HSE06 predicts that TiC5H5Cl3 (space group P21/m) has a calculated band gap E_g of 3.77 eV.
r²SCAN predicts that CaY3Ag2 (space group Pmc21) has a width of the photon-energy range with hyperbolic dispersion of 0.00 eV and a ⟨ε_2^inter⟩ (800–2500 nm) of 32.
r2SCAN+rVV10 predicts that Ca2AuBi (space group P4/mmm) has a magnitude of the Bi quadrupole coupling constant of 350 MHz and a highest pure quadrupole resonance frequency of bismuth of 58.3 MHz.
r²SCAN gives SnAs2Se4 (space group Cmcm) a formation energy per atom of -0.14 eV/atom.
r²SCAN gives Sc3HfZr (space group C2/m) a volume-specific absorption cross-section σ_abs/V of a small sphere in H₂O (400–700 nm) of 16 μm²/μm³ and a volume-specific absorption cross-section σ_abs/V of a small sphere in H₂O (700–1350 nm) of 5.6 μm²/μm³.
r2SCAN+rVV10 gives K2TlInBr6 (space group R3) an effective mass of electrons in the (001) plane of 0.63 m_e and an electron effective mass along the c axis of 0.70 m_e.
r2SCAN+rVV10 gives IrI3 (space group R-3) an I-site V_zz of -67.5 ×10²¹ V/m², an asymmetry parameter of the electric field gradient at I of 0.32, a magnitude of the I quadrupole coupling constant of 1122 MHz and a highest pure quadrupole resonance frequency of iodine of 330 MHz.
r²SCAN gives La6ZnGe (space group I4/mmm) a La 5d PDOS at E_F (states/eV/La atom) of 0.77, a La 4f PDOS at E_F (states/eV/La atom) of 0.092, a Zn 3d PDOS at E_F (states/eV/Zn atom) of 0.005, a Ge 4s PDOS at E_F (states/eV/Ge atom) of 0.022 and a Ge 4p PDOS at E_F (states/eV/Ge atom) of 0.29.
r²SCAN predicts that CaPd2P2 (space group I4/mmm) has a reflectance at 450 nm of 39 %, a reflectance at 550 nm of 43 %, a reflectance at 633 nm of 41 % and a reflectance at 650 nm of 40 %.
r²SCAN predicts that RuPt2Al4 (space group R-3m) has an average Ru Bader charge of -1.65 e, an average Pt Bader charge of -3.35 e and an average Al Bader charge of 2.09 e.
r²SCAN gives Hf2Ge (space group P-62m) an average Hf Bader charge of 0.97 e and an average Ge Bader charge of -1.94 e.
r2SCAN+rVV10 shifted to the HSE06 gap predicts that FrCeS2 (space group R-3m) has a photon energy at which the direct absorption coefficient reaches 1 μm⁻¹ of 2.88 eV, a calculated blueshift of the absorption onset from the bandgap of 0.06 eV, a photon energy at which the direct absorption coefficient reaches 10 μm⁻¹ of 5.22 eV, a direct contribution to the absorption coefficient at 589 nm of 0.00 per μm and an ideal solar cell efficiency η (thickness L = 0.5 μm, direct absorption) of 5.2 %.
r2SCAN+SOC predicts that B3N3H6Cl6 (space group Pnma) has a hole-band spin splitting of 0.00 meV, an α (VB spin splitting) of 0.00 eV Å, a conduction-band spin splitting of 0.00 meV and a conduction band spin splitting parameter α_c of 0.00 eV Å.
r²SCAN gives CrMn2Ir (space group P4/mmm) a Cr magnetic moment of -3.15 μ_B, a Mn magnetic moment of 3.69 μ_B and an Ir magnetic moment of 0.49 μ_B.
r2SCAN+rVV10 predicts that PtAu2F8 (space group P-1) has a pressure derivative of the band gap of 50.3 meV/GPa, a calculated volume deformation potential of the band gap a_V of -2.13 eV, a calculated a_V (lowest direct gap) of -2.21 eV and a bulk modulus (K) of 42.4 GPa.
r2SCAN+rVV10 gives SrAu2SiS4 (space group I222) a stiffness coefficient c11 of 96.3 GPa, a stiffness coefficient c12 of 21.0 GPa, a stiffness coefficient c13 of 34.2 GPa, a stiffness coefficient c22 of 62.3 GPa, a stiffness coefficient c23 of 26.3 GPa and a stiffness coefficient c33 of 36.5 GPa.